DFT results

cubic In1 P1 [F-43m], tensile axis [100], superimposed isotropic tension held at 2 GPa, remaining stresses relaxed, with the hydrostatically expanded crystal as the stress and strain reference; r2SCAN; bond distance r_In–P (bond with the largest elongation, ε_tensile = 0%): 2.584 Å; bond distance r_In–P (bond with the largest elongation, ε_tensile = 1%): 2.588 Å; bond distance r_In–P (bond with the largest elongation, ε_tensile = 2.5%): 2.593 Å; bond distance r_In–P (bond with the largest elongation, ε_tensile = 5%): 2.603 Å; bond distance r_In–P (bond with the largest elongation, ε_tensile = 7.5%): 2.614 Å; bond distance r_In–P (bond with the largest elongation, ε_tensile = 10%): 2.627 Å